crystal  space group  method  magnetization M [μB/atom]
Na2SnF6 (sodium hexafluorostannate(IV))  P42/mnm  r2SCAN+rVV10  0.00
Tl2BeSiTe4  I-42m  r2SCAN+rVV10  0.00
NaZnP (sodium zinc phosphide)  P63/mmc  r2SCAN  0.00
Ta4FeGe (tantalum iron germanide)  P4/mcc  r2SCAN  0.00